Calculated properties

| Compound | Symmetry | System | Theory | Remark | Result |
|---|---|---|---|---|---|
| Ni3CoFe6 | P4mm, #99 | - | DFT-r2SCAN | - | ΔHf -0.05 eV atom⁻¹ |
| AgPd5Ca6 | Cmmm, #65 | - | DFT-PBEsol | - | ΔHf -0.57 eV atom⁻¹ |
| MnRb2Cl5Br | I4mm, #107 | neutral antisite Cl on the Br sublattice (Cl_Br), 36-atom cell | DD-RSH-CAM | - | calculated occupied-unoccupied gap 2.155 eV; cell spin magnetic moment 12 Bohr magnetons; maximum site-projected spin moment 3.912 Bohr magnetons |
| SnCaBa(001) slab | Pnma, #62 | 4.8 Å film | PBEsol+D3(BJ) | doubtful: it includes the strain energy of another functional's geometry | surface energy γ 0.80 J m-2 |
| AcOBr(100) slab | P4/nmm, #129 | 10.7 Å film | r²SCAN+D3(BJ)-ATM | - | ionization energy 5.53 eV |
| Ge2O3 | R-3, #148 | - | rev-vdW-DF2 | - | calculated E_gap 2.98 eV |
| Sn2VTa5 | P-4m2, #115 | Sb at the Sn position (Sb_Sn), 1 in 8 | DFT-HSE06 | doubtful: it includes the strain energy of another functional's geometry | ΔE_sub -0.58 eV |
| Mn2Ir9Rh | P4/mmm | Zn substituting for Rh, 1 in 4 | DFT-r2SCAN | - | unit-cell parameter a 3.820 Å; length of lattice vector c 11.49 Å; mean dopant–neighbour distance over the 12 closest atoms 2.719 Å; atomic volume change ΔΩ/Ω0 -0.043 % |
| Zn2Ni2Ge(10-10) slab | P-3m1, #164 | 6.8 Å film | DFT-HSE06 | doubtful: it includes the strain energy of another functional's geometry | surface energy γ 1.57 J m-2 |
| ScSbSe | - | slab model of the (110) surface, about 11 Å thick (on the ordered crystal's own axes), with In for the outermost Sc | DFT (LDA) | - | DOS within ~0.2 eV of EF 0.477 states/eV per atom |
| Ag2Cu3 | P4/mmm | (100) surface, 9.7 Å film | DFT (LDA) | - | DOS within ~0.2 eV of EF 0.328 states/eV per atom |
| SrZn2Sn2 | P21/m | (010) surface, 9.0 Å film | DFT-PBEsol | - | calculated E_gap 0.00 eV |
| ZnIrBa2O6 | Fm-3m, #225 | - | HISS | not the ground state; doubtful | calculated widest DOS gap near the Fermi level EF 2.276 eV |
| CrAg3Se4 | P-43m | Cd substituting for Ag, 16.7% Cd | vdW-DF | - | DOS within ~0.4 eV of EF 0.396 states/eV per atom; spin polarization near EF 50.98 %; cell spin magnetic moment 3.112 Bohr magnetons; maximum site-projected spin moment 2.064 Bohr magnetons |
| Al6AuCuLa6Si4 | P-62m, #189 | - | DFT (LDA) | - | DOS within ~0.4 eV of EF 0.456 states/eV per atom |
| ZrTaC2 | C2/m | neutral Zr vacancy, 32-atom cell, from the pure elements | DFT-PBEsol | - | formation enthalpy 6.63 eV |
| AgKCsSb(110) slab | Ama2, #40 | 10.2 Å film | DFT-HSE06 | - | calculated min. direct gap 1.030 eV |
| ordered In0.375Ga0.25Al0.375As | Cm, #8 | neutral In vacancy (V_In) (site 2 of 3), 48-atom cell, from the pure elements | r²SCAN+D3(BJ)-ATM | doubtful | formation enthalpy 3.60 eV |
| AgAu8(110) slab | I4/mmm, #139 | 12.2 Å film | DFT-HSE06 | doubtful: it includes the strain energy of another functional's geometry | surface energy γ 0.95 J m-2 |
| V2SrO6(010) slab | C2/m, #12 | 3.6 Å film | MS0 | - | E_vac − E_CBM 4.28 eV |
| ordered Cd0.4Hg0.2Zn0.4Se(11-20) slab | R3m, #160 | 8.3 Å film | HISS | - | E_vac − E_CBM 4.05 eV |
| CSi3 | Pmmn, #59 | - | DFT-PBEsol | - | ΔHf 0.14 eV atom⁻¹ |
| CuLaMg | P-62m, #189 | - | DFT-HSE06 | - | DOS within ~0.4 eV of EF 0.743 states/eV per atom |
| Sr2Pt4Zn3Al | P-4m2 | - | PET-OMat-S (machine-learned potential) | - | ΔHf -0.76 eV atom⁻¹ |